clean Co(0001) surface, surface Co atom (bonded to 9 Co, and to W of the adsorbate; 0.2 Å below the adsorbate-free surface's top heavy atom) beside intact adsorbed WF6, coverage 1.19 × 10¹⁴ cm⁻² by PBEsol ΔSCF on r2SCAN+rVV10 geometries (remark: its lab check passed, but had no case like this; partly dissociated, with a bond stretched by over 18%; about the mean of a spin-split line) → ΔE_B(Co 2p3/2) relative to the substrate line 0.03 eV